Compound	Symmetry	System	Theory	Remark	Result
Ba2Pt3	Cmce	-	r²SCAN	-	unit-cell parameter a 5.556 Å; b-axis lattice constant 10.62 Å; c lattice constant 8.553 Å; crystal density 11.32 g/cm³; average nearest-neighbor distance 2.920 Å; minimum nearest-neighbour distance 2.713 Å
ScGa3Al3N7	R3m	-	r2SCAN+D3(BJ)	-	formation energy per atom -1.0 eV per atom
Zr4Ti7VMo4	I4mm	close dopant pair	r2SCAN+D3(BJ)-ATM+SOC	doubtful: it includes the strain energy of another functional's geometry	pair interaction energy E_int (negative values indicate attraction) 0.114 eV
ScIn3GaN5	R3m	-	AM05	doubtful: it includes the strain energy of another functional's geometry	formation energy per atom -0.5 eV per atom